Computed values

ωB97M-V/SMD//B3LYP-D4 predicts that HF-mediated In–P bond scission in the InP model cluster In(OH)2(H2O)-PH2 in water (6 further explicit waters, etchant at 1 mol/L, a path on which the metal first binds the new group) (remark: this method missed its lab check; no saddle was found, so a constrained structure stands in for it; includes the metal's uptake of water; the metal may hold too few waters) has an electronic energy of the third transition state relative to the separated reactants (In-P breaks) of -78.9 kJ/mol.
ωB97M-V/SMD//B3LYP-D4 gives the aqueous oxidation of the Si-Si bond of SiH2(NH2)-SiH3 (a cluster model of silicon-rich nitride) by H2O2 (3 further explicit waters, etchant at 1 mol/L, multistep oxidation) (remark: this method missed its lab check; probably too high, as this functional overestimates saddles with a long O-O bond) an electronic energy of the third transition state relative to the separated reactants (2 Si-O bonds form, Si-Si breaks and O-O breaks) of -7.3 kJ/mol.